Crystal, Space group, Case, Theory, Remark, Surface energy [J/m2]
KGaSe2, C2/c, "(001) surface, 16.1 Å film", optB88-vdW, doubtful: it includes the strain energy of another functional's geometry, 0.42
InCuY4, P2_1/m, "(010) face, film 7.0 angstroms in thickness", PET-OMat-S (machine-learned potential), -, 0.92
K2RbP, Fm-3m, "(110) face, film 8.4 angstroms in thickness", HSE, -, 0.31
Zn2IrTi, F-43m, "(110) face, film 6.5 angstroms in thickness", optPBE-vdW, doubtful: it includes the strain energy of another functional's geometry, 1.51